crystal & symmetry & theory & result \\
\hline
monoclinic Ge1 Ir1 Si1 Y2 & C2/m, #12 & r²SCAN & minimum Ir–Si interatomic distance 2.40 angstrom; minimum Ir–Ge interatomic distance 2.66 angstrom; minimum Y–Ge interatomic distance 2.88 angstrom; minimum Y–Si interatomic distance 2.91 angstrom \\
tetragonal Ge3 Ni12 Pt1 & P4/mmm, #123 & r²SCAN & minimum Ni–Ge interatomic distance 2.49 angstrom; dNN(Ni–Ni) 2.49 angstrom; minimum Ni–Pt interatomic distance 2.52 angstrom \\
orthorhombic Ga4 Ir1 Sr1 & Cmcm, #63 & r²SCAN & minimum Ir–Ga interatomic distance 2.46 angstrom; dNN(Ga–Ga) 2.67 angstrom; minimum Sr–Ga interatomic distance 3.09 angstrom \\
orthorhombic Rh1 Sc2 Y1 & Pnma, #62 & r²SCAN & minimum Sc–Rh interatomic distance 2.64 angstrom; minimum Y–Rh interatomic distance 2.74 angstrom \\
triclinic C8H6BrCl3O & P-1, #2 & r2SCAN+rVV10 & minimum C–H interatomic distance 1.08 angstrom; minimum C–O interatomic distance 1.36 angstrom; dNN(C–C) 1.39 angstrom; minimum C–Cl interatomic distance 1.72 angstrom; minimum C–Br interatomic distance 1.96 angstrom \\
monoclinic B5 Cd1 Eu1 O10 & P21/c, #14 & r²SCAN & minimum B–O interatomic distance 1.36 angstrom; minimum Cd–O interatomic distance 2.21 angstrom; minimum Eu–O interatomic distance 2.37 angstrom \\
tetragonal Al1 La2 N1 Sr1 & P4/mmm, #123 & r2SCAN+rVV10 & minimum La–N interatomic distance 2.55 angstrom; minimum Sr–N interatomic distance 2.59 angstrom; minimum Sr–Al interatomic distance 3.60 angstrom \\
tetragonal In3 Pt4 Sn1 Y2 & P-4m2, #115 & r²SCAN & minimum Pt–In interatomic distance 2.60 angstrom; minimum Pt–Sn interatomic distance 2.75 angstrom; minimum Y–Pt interatomic distance 3.18 angstrom \\
orthorhombic C4 Ga1 Zr6 & Cmcm, #63 & r²SCAN & minimum Zr–C interatomic distance 2.24 angstrom; minimum Zr–Ga interatomic distance 2.73 angstrom \\
orthorhombic Co2 Ta3 Zr1 & Fmm2, #42 & r²SCAN & dNN(Co–Co) 2.54 angstrom; minimum Ta–Co interatomic distance 2.59 angstrom; minimum Zr–Co interatomic distance 2.66 angstrom \\
rhombohedral Ca3 Ga1 Pt8 & R3m, #160 & r²SCAN & dNN(Pt–Pt) 2.66 angstrom; minimum Pt–Ga interatomic distance 2.69 angstrom; minimum Ca–Pt interatomic distance 3.01 angstrom \\
tetragonal O4 Pa1 Rb2 & I4/mmm, #139 & r²SCAN & minimum Pa–O interatomic distance 2.01 angstrom; minimum Rb–O interatomic distance 2.85 angstrom \\
rhombohedral P1 S3 Sc8 Se3 & R-3m, #166 & r²SCAN & minimum Sc–S interatomic distance 2.55 angstrom; minimum Sc–P interatomic distance 2.56 angstrom; minimum Sc–Se interatomic distance 2.73 angstrom \\
orthorhombic Ag1 Al1 Mg1 & Amm2, #38 & r²SCAN & minimum Ag–Al interatomic distance 2.61 angstrom; dNN(Al–Al) 2.61 angstrom; minimum Mg–Ag interatomic distance 3.02 angstrom \\
Ra2NbVO6 & I4/mmm & r2SCAN+U & minimum Nb–O interatomic distance 2.01 angstrom; minimum V–O interatomic distance 2.04 angstrom; minimum Ra–O interatomic distance 2.88 angstrom \\
monoclinic Ba1 Ge1 O5 Ru1 & C2/c, #15 & r²SCAN & minimum Ge–O interatomic distance 1.76 angstrom; minimum Ru–O interatomic distance 1.87 angstrom; minimum Ba–O interatomic distance 2.61 angstrom \\
triclinic Hg1 I6 Mg1 Rb2 & P1, #1 & r2SCAN+rVV10 & minimum Mg–I interatomic distance 2.73 angstrom; minimum Hg–I interatomic distance 2.77 angstrom; minimum Rb–I interatomic distance 3.66 angstrom \\
orthorhombic Hf1 Nb2 Si1 & Cmcm, #63 & r²SCAN & minimum Nb–Si interatomic distance 2.60 angstrom; minimum Hf–Si interatomic distance 2.77 angstrom \\
tetragonal Br7 Cd2 Cs2 K1 & I4/mmm, #139 & r2SCAN+rVV10 & minimum Cd–Br interatomic distance 2.70 angstrom; minimum Cs–Br interatomic distance 3.58 angstrom; minimum K–Br interatomic distance 3.73 angstrom \\
Sr2Pt4AuSb3 & P-4m2 & r²SCAN & minimum Pt–Sb interatomic distance 2.58 angstrom; minimum Pt–Au interatomic distance 2.69 angstrom; minimum Sr–Au interatomic distance 3.47 angstrom \\
orthorhombic Al1 Co1 Ga2 Ir2 Zr3 & Amm2, #38 & r²SCAN & minimum Co–Al interatomic distance 2.49 angstrom; minimum Co–Ga interatomic distance 2.51 angstrom; minimum Ir–Al interatomic distance 2.69 angstrom; minimum Zr–Ir interatomic distance 2.76 angstrom \\
tetragonal BaCoCm2S5 & I4/mcm, #140 & r²SCAN & minimum Co–S interatomic distance 2.25 angstrom; shortest Cm–S bond length 2.76 angstrom; minimum Ba–S interatomic distance 3.36 angstrom \\
orthorhombic Au3 Mg5 Sr2 & Cmc21, #36 & r²SCAN & minimum Mg–Au interatomic distance 2.76 angstrom; minimum Sr–Au interatomic distance 3.07 angstrom \\
orthorhombic Ge3 Ir2 Mo1 & Pmc21, #26 & r²SCAN & minimum Ir–Ge interatomic distance 2.42 angstrom; minimum Mo–Ge interatomic distance 2.59 angstrom \\
tetragonal As1 Co1 Ni1 & P4/nmm, #129 & r²SCAN & minimum Ni–As interatomic distance 2.27 angstrom; minimum Co–As interatomic distance 2.31 angstrom \\
monoclinic C10H17NO6 & P21, #4 & r2SCAN+rVV10 & minimum H–O interatomic distance 0.98 angstrom; minimum H–N interatomic distance 1.02 angstrom; minimum C–H interatomic distance 1.09 angstrom; minimum C–O interatomic distance 1.24 angstrom \\
orthorhombic Ga1 Sc6 Zn5 & Cmmm, #65 & r²SCAN & minimum Sc–Zn interatomic distance 2.85 angstrom; minimum Sc–Ga interatomic distance 2.89 angstrom \\
orthorhombic Ca1 F11 Nb2 & Ibam, #72 & r²SCAN & minimum Nb–F interatomic distance 1.94 angstrom; minimum Ca–F interatomic distance 2.33 angstrom \\
rhombohedral As2 Se4 Sn1 & R-3m, #166 & r2SCAN+rVV10 & minimum As–Se interatomic distance 2.64 angstrom; minimum Sn–Se interatomic distance 2.92 angstrom \\
cubic CmHO & F-43m, #216 & r²SCAN & shortest Cm–H bond length 2.37 angstrom; shortest Cm–O bond length 2.37 angstrom \\
monoclinic La5 Pt1 & Cm, #8 & r²SCAN & minimum La–Pt interatomic distance 2.97 angstrom; dNN(La–La) 3.69 angstrom \\
Rb2SrZn2O4 & C2/m & r²SCAN & minimum Zn–O interatomic distance 1.90 angstrom; minimum Sr–O interatomic distance 2.48 angstrom; minimum Rb–O interatomic distance 3.02 angstrom \\